{"formula": "Mg3CdTe4", "sg": "P-43m", "case": "Si on Te's site, an ordered alloy", "xc": "DD-RSH-CAM", "r_min(Si–Cd), charge state q = -1 [Å]": 2.54, "Δr(Si) from the lattice site, q = -1 [Å]": 0.17, "r_min(Si–Mg), charge state q = -2 [Å]": 2.50, "Δr(Si) from the lattice site, q = -2 [Å]": 0.18}